compound & system & theory & remark & adsorption energy (negative if bound) [eV] \\
\hline
SiCl$_{4}$ on the (101) surface of α-cristobalite SiO$_{2}$ carrying 4.9 F atoms per nm² & coverage 0.61 per nm², intact & RPA+rSE@PBEsol//r²SCAN+rVV10 & not checked against measurements & -0.33 \\